Simulation summary

Ag₂FeO₂ (R-3m) by PBE => ρ 8.088 g/cm^3, mean nearest-neighbor separation 2.268 Å, cell parameter a 2.861 Å, unit cell dimension c 26.37 Å, mean bond length between the Fe site and its 6 nearest neighbours 1.935 Å
MgCd₂ZnS₄ (P3m1) by revPBE => ΔE_f -0.9 eV/atom
hcp Co, +1.6% biaxial strain parallel to (0001) by PBE => lowest zone-center optical phonon frequency (negative if imaginary) 148.7 cm-1
Rb₂PbO₃ (Cmc2₁), -2% biaxial strain parallel to (001) by HSE06@PBE => calculated lowest direct bandgap 2.758 eV
In₂GaAl₂As₅ (R3m), -1% biaxial strain parallel to (11-20) by PBE+D3(BJ) => average volume per atom 25 Å³/atom
Ti₂Cr₂AlN₃ (P6₃mc), -1.5% biaxial strain parallel to (0001) by MACE-MPA-0 (machine-learned potential) => average volume per atom 10 Å³/atom
W₂Re (Fmmm), -1% biaxial strain parallel to (001) by PBEsol => cell parameter a 3.095 Å, cell parameter along the b axis 4.395 Å, unit cell dimension c 13.40 Å, ρ 20.19 g/cm^3, mean nearest-neighbor separation 2.688 Å, shortest Re–X distance (X in the first shell) 2.688 Å
Sn₂Mo₂Se₇Te (Pm) by LDA => density of states within about 0.4 eV of the Fermi energy 0.273 states/eV per atom
Sr₂BiTaO₆ (Pmm2), with the lattice vectors of Ba₂BiTaO₆ by PBE => mean nearest-neighbor separation 2.109 Å, mean bond length between the Sr site and its 8 nearest neighbours 2.848 Å
RbLaS₂ (R-3m), +2.4% (10-10) biaxial strain, out-of-plane dimension fixed by PBEsol => strain energy per atom 9.421 meV atom⁻¹, average in-plane stress (σ_xx + σ_yy)/2 (tensile > 0) 1.994 GPa
MgZnO₂ (P-6m2), -0.5% biaxial strain parallel to (10-10) by PBEsol => lowest zone-center optical phonon frequency (negative if imaginary) 197.3 cm-1, ε_∞ (isotropic average) 3.908, directionally averaged long-wavelength refractive index 1.977
WMo2N3 (P-3m1) by r2SCAN => average volume per atom 10 Å³/atom
W2Si3C5 (R3m), -1% uniaxial strain along [0001] by PBEsol => cell parameter a 3.105 Å, unit cell dimension c 40.23 Å, ρ 7.594 g/cm^3, mean nearest-neighbor separation 1.921 Å, shortest C–X distance (X in the first shell) 1.885 Å, distance from C to its farthest first-shell neighbor 2.088 Å
Hf₂Ti₃Mo₃N₈ (Pm), under uniaxial strain of +1% in the [001] direction by PBE => average volume per atom 11 Å³/atom
cementite (Fe₃C) (Pnma) by WC => net spin moment 1.5 μ_B/atom; vs lab value: saturation moment per atom = 1.2 μB (cementite, 291 K, average per Fe atom at 18 C)
ScPb2NbO6 (Amm2) by PBE => cell parameter a 8.110 Å, cell parameter along the b axis 5.889 Å, unit cell dimension c 6.023 Å, ρ 7.484 g/cm^3, mean nearest-neighbor separation 2.043 Å
GeSi₃O₈ (C2), +1.6% biaxial strain parallel to (001) by PBEsol => calculated lowest direct bandgap 4.730 eV
In₂AsSb (P-4m2) by r2SCAN => lowest zone-center optical phonon frequency (negative if imaginary) 45.16 cm-1
YRh₃C (Pm-3m), under uniaxial strain of +3% in the [111] direction by PBEsol => lowest zone-center optical phonon frequency (negative if imaginary) 88.23 cm-1
La₂CoGeO₆ (P4/mmm) by PW91+U => density of states within about 0.2 eV of the Fermi energy 0.010 states/eV per atom, maximum spin magnetic moment on a single atom 2.739 μ_B
Fe₂Hg₃Sn₂ (Pnma) by PBE => net spin moment 0.0 μ_B/atom
Mo2S3Te (P-6m2), +2% biaxial strain in the (0001) plane by PBE+D3(BJ) => cell parameter a 3.292 Å, unit cell dimension c 24.80 Å, ρ 5.932 g/cm^3, mean nearest-neighbor separation 2.497 Å, shortest S–X distance (X in the first shell) 2.433 Å, distance from S to its farthest first-shell neighbor 2.435 Å
Ru5Co (P-6m2) by TPSS => density of states within about 0.2 eV of the Fermi energy 0.883 states/eV per atom, spin polarisation near the Fermi level -3.45 %, maximum spin magnetic moment on a single atom 1.192 μ_B
Sc₄ZnPb (P-6m2) by LDA (remark: doubtful: it includes the strain energy of another functional's geometry) => ΔE_f -0.3 eV/atom
GaAl3O6 (Cm) by LDA (remark: doubtful: it includes the strain energy of another functional's geometry) => ΔE_f -3.0 eV/atom
Ni₂Zn₃Si (Fd-3m) by PBE (remark: doubtful) => density of states within about 0.4 eV of the Fermi energy 0.317 states/eV per atom
hcp Tm (P6₃/mmc), under uniaxial strain of -1% in the [11-20] direction by PBEsol => net spin moment 1.1 μ_B/atom; vs lab value: unstrained Tm (P63/mmc): saturation moment per atom = 7.14 μB
Zn₂SSe (R3m) by PBEsol => directional harmonic mean hole mass ⟨1/m_h*⟩⁻¹ 0.278 m0
fcc Ag, under uniaxial strain of +2.4% in the [110] direction by PET-OMAD-S (machine-learned potential) => strain energy per atom 2.793 meV atom⁻¹, uniaxial stress σ (positive in tension) 2.171 GPa
SnOS (P2₁3) by r2SCAN0 => calculated lowest direct bandgap 1.800 eV
Cd2SSe (P-4m2) by PET-OMAD-S (machine-learned potential) => ΔE_f -0.6 eV/atom
WGeSi (Cm), +1.6% [001] uniaxial strain, lateral dimensions fixed by r2SCAN => density of states within about 0.4 eV of the Fermi energy 0.162 states/eV per atom